First-principles data

Calculations on Rh2YbGe2 (No. 139) with r2SCAN yield a σ_abs/V for a small spherical nanoparticle in water at λ = 400–700 nm of 20 μm²/μm³ and a σ_abs/V for a small spherical nanoparticle in water at λ = 700–1350 nm of 6.2 μm²/μm³.

Calculations on Y2RhCuGa4 (Amm2) with r2SCAN yield a σ_abs/V for a small spherical nanoparticle in water at λ = 400–700 nm of 15 μm²/μm³ and a σ_abs/V for a small spherical nanoparticle in water at λ = 700–1350 nm of 5.3 μm²/μm³.

With r2SCAN, we obtain for InSrBa (No. 107) a σ_abs/V for a small spherical nanoparticle in water at λ = 400–700 nm of 38 μm²/μm³ and a σ_abs/V for a small spherical nanoparticle in water at λ = 700–1350 nm of 8.2 μm²/μm³.

With r2SCAN, we obtain for Cu2PdNb (No. 59) a σ_abs/V for a small spherical nanoparticle in water at λ = 400–700 nm of 12 μm²/μm³ and a σ_abs/V for a small spherical nanoparticle in water at λ = 700–1350 nm of 3.7 μm²/μm³.